aqueous [SrCl(OH)(H2O)5] (pentagonal bipyramidal, singlet) was studied in B3LYP-D4/C-PCM with 12 explicit outer waters, where its mean bond length from Sr to Cl equals 2.900 Å, its mean bond length from Sr to hydroxide equals 2.559 Å, its mean bond length from Sr to water equals 2.651 Å, its number of hydrogen bonds donated to the outer waters equals 8 and its number of hydrogen bonds accepted from the outer waters equals 7.